Computed values

Task: estimate the DD-r²SCAN result for the (C_O–Sn_Hf) defect complex in baddeleyite-type HfO2 (on the O site with 4 Hf neighbours at a mean 2.20 Å, net spin 2 μB at charge 0 and 1 μB at charge -1, in a metastable form at charge 0) (remark: one charge is never the lowest (negative U); from an extrapolated curve; such barriers missed their lab check, and real ones can be far lower).
Answer: classical thermal barrier for electron capture from the 1D configuration-coordinate model, starting charge state 0 1.48 eV

Task: estimate the r²SCAN result for Re on Mg's site in MgO (Fm-3m) (net spin 2 μB at charge +1 and 1 μB at charge 0) (remark: the carrier changes its orbital on the way; from an extrapolated curve; such barriers missed their lab check, and real ones can be far lower).
Answer: classical hole trapping barrier from configuration-coordinate potential energy curves, defect charge 0 before capture 1.50 eV

Task: estimate the HISS result for P_S in cubic ZnS (net spin 0 μB at charge +1 and 1 μB at charge 0) (remark: a lower electronic state was found; one vibration describes it poorly; from an extrapolated curve; such barriers missed their lab check, and real ones can be far lower).
Answer: classical thermal barrier for electron capture from the 1D configuration-coordinate model, starting charge state +1 0.01 eV

Q: What does HISS give for the (Vac_O–H_i) defect complex in low quartz (SiO2) (net spin 1 μB at charge 0 and 0 μB at charge -1, in a metastable form at charge 0) (remark: one charge is never the lowest (negative U); one vibration describes it poorly; such barriers missed their lab check, and real ones can be far lower)?
A: The classical thermal barrier for electron capture from the 1D configuration-coordinate model, starting charge state 0 is 0.03 eV and the non-radiative electron-capture barrier by Marcus theory, starting from charge state 0 is 0.02 eV.

Q: What does r²SCAN give for Co_La in hexagonal La2O3 (P-3m1) (net spin 2 μB at charge -2 and 1 μB at charge -3) (remark: it has rearranged away from the named sites; a real capture probably passes through an excited state; such barriers missed their lab check, and real ones can be far lower)?
A: The classical thermal barrier for electron capture from the 1D configuration-coordinate model, starting charge state -2 is 0.19 eV.

Task: estimate the HISS result for Re_Ga in monoclinic Ga2O3 (on the Ga site with 6 O neighbours at a mean 2.00 Å, net spin 2 μB at charge +2 and 3 μB at charge +1) (remark: the carrier changes its orbital on the way; such barriers missed their lab check, and real ones can be far lower).
Answer: classical thermal barrier for electron capture from the 1D configuration-coordinate model, starting charge state +2 0.98 eV and non-radiative electron-capture barrier by Marcus theory, starting from charge state +2 1.03 eV

Q: What does DD-r²SCAN give for the (In_Ge–In_Ge) defect complex in Ge (net spin 1 μB at charge -1 and 0 μB at charge -2) (remark: the pair isn't bound at some charges; such barriers missed their lab check, and real ones can be far lower)?
A: The classical thermal barrier for electron capture from the 1D configuration-coordinate model, starting charge state -1 is 0.00 eV, the non-radiative electron-capture barrier by Marcus theory, starting from charge state -1 is 0.00 eV and the non-radiative hole-capture barrier by Marcus theory, starting from charge state -2 is 0.34 eV.

Q: What does r²SCAN give for Y-site vanadium in cubic Y2O3 (Ia-3) (on the Y site with 6 O neighbours at a mean 2.28 Å, net spin 2 μB at charge 0 and 3 μB at charge -1) (remark: the host also self-traps holes; from an extrapolated curve; such barriers missed their lab check, and real ones can be far lower)?
A: The classical hole trapping barrier from configuration-coordinate potential energy curves, defect charge -1 before capture is 1.24 eV.

Task: estimate the HSE06 result for Sc on Zr's site in monoclinic ZrO2 (P21/c) (net spin 1 μB at charge 0 and 0 μB at charge -1) (remark: the same atoms are lower as another defect; the carrier changes its orbital on the way; such barriers missed their lab check, and real ones can be far lower).
Answer: classical thermal barrier for electron capture from the 1D configuration-coordinate model, starting charge state 0 2.35 eV

Q: What does HSE06 give for N_i in ZrHfO4 (Pc) (net spin 0 μB at charge +1 and 1 μB at charge 0) (remark: one vibration describes it poorly; the host also self-traps holes; such barriers missed their lab check, and real ones can be far lower)?
A: The classical hole trapping barrier from configuration-coordinate potential energy curves, defect charge 0 before capture is 0.14 eV.

Q: What does HISS give for Ti on Al's site in rhombohedral LaAlO3 (R-3c) (net spin 0 μB at charge +1 and 1 μB at charge 0) (remark: from an extrapolated curve; such barriers missed their lab check, and real ones can be far lower)?
A: The classical thermal barrier for electron capture from the 1D configuration-coordinate model, starting charge state +1 is 0.13 eV.

Task: estimate the DD-r²SCAN result for Zn_Ti in anatase TiO2 (I41/amd) (net spin 1 μB at charge -1 and 0 μB at charge -2) (remark: one charge is never the lowest (negative U); the host also self-traps holes; from an extrapolated curve; such barriers missed their lab check, and real ones can be far lower).
Answer: classical hole trapping barrier from configuration-coordinate potential energy curves, defect charge -2 before capture 0.00 eV and non-radiative hole-capture barrier by Marcus theory, starting from charge state -2 0.01 eV

Task: estimate the HSE06 result for the (P_Si–O_i) defect complex in beta-Si3N4 (P63/m) (net spin 1 μB at charge -2 and 0 μB at charge -3, in a metastable form at charge -2) (remark: it has rearranged away from the named sites; one charge is never the lowest (negative U); from an extrapolated curve; such barriers missed their lab check, and real ones can be far lower).
Answer: classical hole trapping barrier from configuration-coordinate potential energy curves, defect charge -3 before capture 1.27 eV

Q: What does HISS give for the (Ca_Ga–Si_Ga) defect complex in GaN (net spin 1 μB at charge +1 and 0 μB at charge 0) (remark: such barriers missed their lab check, and real ones can be far lower)?
A: The classical hole trapping barrier from configuration-coordinate potential energy curves, defect charge 0 before capture is 0.01 eV and the non-radiative hole-capture barrier by Marcus theory, starting from charge state 0 is 0.01 eV.

Task: estimate the HSE06 result for Mg on Al's site in alpha-Al2O3 (R-3c) (net spin 1 μB at charge 0 and 0 μB at charge -1) (remark: from an extrapolated curve; such barriers missed their lab check, and real ones can be far lower).
Answer: classical hole trapping barrier from configuration-coordinate potential energy curves, defect charge -1 before capture 0.06 eV and non-radiative hole-capture barrier by Marcus theory, starting from charge state -1 0.08 eV

Q: What does HSE06 give for the (N_O–Vac_Zn) defect complex in ZnGaInO4 (P2/m) (with its cations ordered, on the O site with 3 In + 1 Zn neighbours at a mean 2.12 Å, and after taking an electron on the O site with 2 Ga + 2 Zn neighbours at a mean 1.99 Å, net spin 0 μB at charge +3 and 1 μB at charge +2) (remark: it has rearranged away from the named sites; the same atoms are lower as another defect; from an extrapolated curve; such barriers missed their lab check, and real ones can be far lower)?
A: The classical thermal barrier for electron capture from the 1D configuration-coordinate model, starting charge state +3 is 0.00 eV, the non-radiative electron-capture barrier by Marcus theory, starting from charge state +3 is 0.00 eV and the non-radiative hole-capture barrier by Marcus theory, starting from charge state +2 is 0.00 eV.